compound; symmetry; case; theory; result
ScHfN; P-6m2, No. 187; at a pressure of 10 GPa; DFT-r2SCAN; V/N 14.5 Å3/atom
NbSn2SSe5; P3m1; at 3 GPa; OFR2; N(E) within ~0.2 eV of E_F 0.264 states/eV per atom